DFT results

Q: What does r2SCAN meta-GGA give for a random alloy of Ru0.25Co0.75 in P63/mmc?
A: The E_mix is 127.5 meV/atom, the solid-solution interaction parameter W is 0.680 eV per shared site, the total spin moment per atom is 1.42 Bohr magnetons per atom, the crystallographic density D_x is 9.99 g/cm3 and the excess volume over the linear Vegard interpolation between end members is 2.2 %.